[HSE] marcasite-type OsAs2(101) surface, terminated by As over Os, from the bulk band edges: electron affinity = 3.9 eV
[r²SCAN] tetragonal Mg2SmH7(101) surface (P4_12_12), terminated by half a layer of H over MgH2 (out of Mg2H3), Mg2H2 (out of Mg2H3) and Mg, from the bulk band edges (remark: 4f levels left out): electron affinity = 2.0 eV
[HSE] trigonal InSiO3(0001) surface (P-31m), terminated by In over 3 O, from the bulk band edges: electron affinity = 2.0 eV
[r²SCAN] Zn2GeAs4 (Pnma), (001) surface, ending in 2 As over 2 Zn, from the bulk band edges: electron affinity = 4.3 eV
[HSE] monoclinic HgAgPS4(10-1) surface (Pc), terminated by half a layer of S over S and AgHgP, from the bulk band edges: electron affinity = 4.6 eV
[r²SCAN+rVV10] orthorhombic CsP7(110) surface (Pbcm), terminated by P over 3 P (out of 7 P), half a layer of P, 2 P, 2 P, half a layer of P, 4 P (out of 7 P) and 2 Cs, from the bulk band edges: electron affinity = 4.4 eV
[HSE] monoclinic CaS3O10(010) surface (P2_1/c), terminated by O (out of SO) over O, O, S (out of SO) and SO, from the bulk band edges: electron affinity = 2.7 eV
[r²SCAN+U] Co2V2O5(SeO3)2 (P21/m), (102) surface, ending in O over O, 3 O, O4Se, Co2V2O2 and Se, from the bulk band edges: electron affinity = 4.7 eV
[HSE] tetragonal Mn2BaP2(101) surface (I4/mmm), terminated by half a layer of Ba over Mn, from the bulk band edges: electron affinity = 1.6 eV
[HSE] Lu2Si2O7 (C2/m), (010) surface, ending in Lu over 2 O, from the bulk band edges: electron affinity = 0.1 eV
[r²SCAN] rhombohedral ZnYPO(0001) surface (R-3m), terminated by Zn over P, from the bulk band edges: electron affinity = 2.8 eV
[r²SCAN+U] epsilon-Fe2O3(120) surface, terminated by O (out of Fe2O4) over half a layer of O, half a layer of Fe2O2, half a layer of Fe4O4, half a layer of Fe2O2, half a layer of O, Fe, Fe2O3 (out of Fe2O4) and O, from the bulk band edges: electron affinity = 4.9 eV [experiment: Fe2O3 (α, R-3c): electron affinity = 4.5 eV]
[HSE] KLi2BO3 (Pnma), (100) surface, ending in K over O, from the bulk band edges: electron affinity = -0.6 eV
[HSE] trigonal GeAs4Se7(0001) surface (P-3m1), terminated by Se over As, Se and Ge, from the bulk band edges: electron affinity = 4.5 eV
[HSE] Rb2Li2GeO4 (P-1), (101) surface, ending in Li over 2 Rb, from the bulk band edges: electron affinity = -0.4 eV
[HSE] tetragonal MnRb2Cl4(110) surface (I4/mmm), terminated by half a layer of Cl over Rb2MnCl2, from the bulk band edges: electron affinity = 1.9 eV